DFT results

Formula & Symmetry & Method & Result \\
\hline
Mo$_{2}$V & C2/m & DFT-r2SCAN & smallest molybdenum–molybdenum separation d$_{min}$ 2.64 Å; nearest-neighbour bond length d(V–Mo) 2.65 Å \\
RhNiMgO$_{4}$ & Imma & DFT-r2SCAN & Curie temperature 185 K; magnetic transition temperature (MFA) 256 K; Weiss temperature θ$_{W}$ -66 K; magnon bandwidth 358 meV \\